Computed values

r²SCAN-D4//ωB97X-D3(BJ) predicts that the gas-phase dissociative electron attachment e⁻ + GeMeCl2 → GeMeCl⁻ + Cl (remark: not checked against measurements) has a thermochemical threshold energy at 0 K of 1.71 eV. HSE06 on r²SCAN geometries gives a Zn atom (neighbours O at 1.85, 1.86 and 1.98 Å; nearest metal Zn at 2.89 Å; 4.55 Å from the defect) at an O vacancy (charge +1; the missing O was bonded to 1 Ga and 2 Zn; nearest metals Zn at 1.7 Å, Ga at 1.9 Å, Zn at 2.5 Å, Zn at 3.4 Å and Zn at 3.4 Å) in a-Ga-Zn-O (cation ratio Ga:Zn = 1:2) (remark: a learned potential made the glass; this form is never the stable one in HSE06) a net s spin on the atom (in its PAW sphere) of 0.002 electrons, a net p spin on the atom (in its PAW sphere) of 0.002 electrons and a net d spin on the atom (in its PAW sphere) of 0.001 electrons. CCSD(T)//PBE0-D3(BJ) predicts that the gas-phase reaction Si(OiPr)4 + NH3 → Si(NH2)(OiPr)3 + iPrOH (remark: not checked against measurements) has a reaction enthalpy at 298 K of 58.5 kJ/mol. optB86b-vdW on r²SCAN geometries gives Au migration by the vacancy mechanism in NiAl (Pm-3m) (on Ni's site, paired with a vacancy of Ni) (remark: not checked against measurements; an upper bound; activation energies built on it missed their lab check) a migration barrier (in all three dimensions) of 2.48 eV and a top of the highest hop in which the guest moves (above the lowest guest-vacancy pair) of 2.00 eV.